cubic Ca₃Ir₄Ge₄ (space group I4̄3m, No. 217), r2SCAN lattice parameters and atomic positions
functional: PBEsol + Boltzmann transport with a constant relaxation time
remark: the same calculation in r2SCAN missed its lab check on Hall coefficients for a constant mean free path
ordinary weak-field Hall coefficient at 295 K (negative if electron-like): -20.4 ×10⁻¹⁰ m³/C

rutile TiO2, (001) film at +1% biaxial strain, space group I212121, the ideal rutile cell's axes a ≤ b, single domain at 0 K and fixed strain
functional: r2SCAN+rVV10 with PBEsol's Born charges and ε∞
remark: this method missed its lab check; its symmetry isn't settled; undoped rutile TiO2 comes out much too soft
permittivity between fields of ±1 MV/cm (normal to the film): 363
polarization induced by 1 MV/cm (normal to the film): 32.05 μC/cm²
energy density stored at 1 MV/cm (normal to the film): 13.28 J/cm³

InGaZnO₄ with an amorphous structure, O atom (bonded to 3 In; 2.70 Å from the defect) at interstitial H (charge -1; as a hydroxyl; nearest metals Zn at 2.4 Å, Ga at 2.4 Å, Zn at 2.7 Å, In at 3.1 Å and In at 3.3 Å)
functional: r2SCAN
remark: such values missed their lab check; a learned potential made the glass; metals trap two of the electrons, and in HSE06 such forms are almost never as stable as charge +1; includes a lasting rearrangement of the glass
quadrupole coupling C_Q of ¹⁷O: 4.48 MHz
field-gradient asymmetry η: 0.16

gas-phase reaction CH2NH → CH2N + H
functional: a collision-limit estimate on PBE0-D3(BJ) with Lindemann falloff
remark: not checked against measurements
log10 of an upper bound on the rate constant in s⁻¹ (300 °C, in 100 Pa of N2): -19.4